First-principles data

1. a-La2O3/a-SiO2 interface with a nearby oxygen vacancy, distance to interface 2 = 4.6 Å, in a-SiO2, Si coordination number 2: HISS (remark: one site in one model; shallow levels aren't counted; the defect moves or rebonds away from this site) q(EF = E_VBM), a-La2O3 2 e, q(EF = E_CBM), a-La2O3 -2 e